First-principles data

According to r2SCAN+rVV10, tribasic lead sulfate (Pb$_{4}$O$_{8}$SH$_{2}$) has a bulk elastic modulus of 34 GPa.
At the DFT-r2SCAN level, tetragonal NdIr2Si2 (space group I4/mmm) shows a bulk elastic modulus of 171 GPa.
According to the study of adsorption in HSE06 (starting from r2SCAN's structures), a (0001)-oriented rhombohedral Au$_{3}$Ti$_{3}$C$_{2}$ surface (space group #166) (remark: on one of two sides that nearly tie) has a ΔE_O* (HSE06) of 3.05 eV.
According to r2SCAN+rVV10, trigonal PdNbAs$_{8}$ (space group #163) has a net spin moment of 0.07 μB per atom.
At the DFT-r2SCAN level, orthorhombic NiSrO$_{2}$ (space group #62) shows a formation energy of -2.08 eV per atom.
According to DFT-r2SCAN, monoclinic InMg$_{2}$LiF$_{8}$ (space group #13) has an area-weighted mean surface energy from the Wulff construction of 0.61 J/m2, a relative area of the most exposed facet family in the Wulff construction of 36 %, a flatness of the Wulff construction of 1.31, an elongation of the equilibrium crystal habit of 1.38, an ECS sphericity of 0.88 and a 5 nm particle formation energy of -3.313 eV per atom.
According to DFT-r2SCAN, the (11-1) surface of Ca2BeZn3P4 (space group C2/m) has a γ$_{surf}$ of 0.74 J/m2.
According to DFT-r2SCAN, CoScO3 (space group Ibca) has a computed bandgap energy of 0.56 eV.
At the r2SCAN+rVV10 level, trigonal Pd$_{3}$CuCsSe$_{4}$ (space group #156) shows an atomic volume of 30.5 Å³ per atom.
At the the study of a defect (r2SCAN, against HSE06's band edges, with one trapped carrier's self-interaction removed) level, Li on Be's site in Be4BO4N (space group R3m) shows an energy of formation of the defect with the Fermi energy at the gap centre, in the growth limit that favours it of -0.66 eV.
At the r2SCAN+rVV10 level, orthorhombic CaSrTeSe (space group #59) shows a formation energy of -2.15 eV per atom.
According to DFT-HSE06, orthorhombic YNdN$_{2}$ (space group #33) (remark: 4f levels left out) has a computed bandgap energy of 1.96 eV.
According to r2SCAN+rVV10, orthorhombic LiMg2AlTeSe3 (space group Pmn2_1) has a bulk elastic modulus of 42 GPa.
At the r2SCAN, harmonic level, tetragonal Ti$_{2}$Th$_{2}$La$_{3}$N$_{8}$ (space group #139) shows a softest optical mode frequency at the Γ point (r2SCAN, negative for an unstable mode) of 45 cm^-1, a max. phonon frequency at q = 0 (r2SCAN, without NAC) of 687 cm^-1, a min. cell-doubling phonon freq. (r2SCAN, imaginary as negative) of -101 cm^-1, a frequency of the leading phonon instability in r²SCAN (negative, 0 if no mode is unstable) of -101 cm^-1 and a maximum phonon frequency (r2SCAN) of 869 cm^-1.
According to DFT-r2SCAN, a (2$\bar{1}$$\bar{1}$2)-oriented trigonal Nb$_{10}$Ge$_{7}$ surface (space group #162) has an E$_{vac}$ − E$_{F}$ of 4.19 eV.
According to DFT-r2SCAN, tetragonal Zn$_{2}$Ru$_{3}$Si$_{2}$ (space group #139) has a bulk elastic modulus of 200 GPa.
According to HSE06+D3, Cs2CaGeTe2Se2 (space group Fmm2) has a net spin moment of 0.00 μB per atom.
According to r2SCAN+rVV10, monoclinic Cu$_{2}$SiSe$_{3}$ (space group #9) has a net spin moment of 0.00 μB per atom.
According to r2SCAN+rVV10, cubic BiNa$_{2}$KTe$_{3}$ (space group #198) has a shear elastic modulus of 9 GPa and an elastic modulus of 24 GPa.
According to DFT-r2SCAN, a (001)-oriented monoclinic Ag$_{2}$Pt$_{5}$Mg surface (space group #10) (slab: large) has an E$_{ads}$ of H$_{2}$O (r2SCAN) of -0.30 eV, an E$_{ads}$ of NH$_{3}$ (r2SCAN) of -0.83 eV and a H$_{2}$O adsorption energy minus NH$_{3}$ adsorption energy with the r2SCAN meta-GGA functional of 0.53 eV.
According to DFT-r2SCAN, Gd8Si4O19 (space group P21) has a density of 6.74 g/cm3, a decomposition energy (negative if stable) of 23 meV/atom and a cohesion energy of 6.88 eV per atom.
According to DFT-r2SCAN, a (001)-oriented orthorhombic Pt$_{2}$CsSi$_{2}$ surface (space group #69) has an E$_{vac}$ − E$_{F}$ of 1.11 eV.
According to r2SCANh, triclinic Ag$_{32}$O$_{16}$N$_{16}$SeS$_{7}$ (space group #1) has a computed bandgap energy of 1.67 eV.
According to a learned potential (on structures that it relaxed and DFT didn't), ScHf3Ni12 (space group Im-3m) (ion: Ni, by: vacancy, directions: 1) has a MLIP migration energy for vacancy-mediated Ni diffusion along the most favorable pathway of 1.10 eV.
At the DFT-PBEsol level, orthorhombic In$_{2}$Pt$_{3}$Hf$_{3}$Sb (space group #44) shows an atomic volume of 21.1 Å³ per atom.
At the band alignment (HSE06, as a correction to r2SCAN) level, a (111)-oriented double perovskite IrMgLa$_{2}$O$_{6}$ surface (remark: about 1.7 eV less on a face of like energy) shows a HSE06 valence band offset (hole barrier) from GaAs of 0.28 eV.
According to DFT-r2SCAN, hexagonal FeNbSb (space group #189) has an atomic volume of 17.1 Å³ per atom.
According to r2SCAN+rVV10, trigonal Hf$_{2}$ScAgS$_{6}$ (space group #162) has an atomic volume of 21.4 Å³ per atom.
At the r2SCAN+rVV10 level, a (01$\bar{1}$5)-oriented rhombohedral Sn$_{2}$PbGeTe$_{4}$ surface (space group #160) shows a γ$_{surf}$ of 0.39 J/m2.
According to r2SCAN+rVV10, without spin-orbit coupling, at 300 K, SrMgS2 (space group R-3m) has an electron DOS mass of 1.08 m0 and a m*$_{DOS}$,h of 0.72 m0.
According to DFT-r2SCAN, tetragonal Al$_{4}$W$_{6}$Ge$_{3}$Si$_{4}$ (space group #139) has a shear elastic modulus of 123 GPa and an elastic modulus of 305 GPa.
At the a hydrogen-like model (on r2SCAN's band mass) level, beryllium at the aluminum position in wurtzite AlSb (remark: a hydrogen-like estimate) shows an acceptor charge transition level referenced to the VBM of 0.05 eV and a trap depth of the deepest defect level, relative to the nearest band edge of 0.05 eV.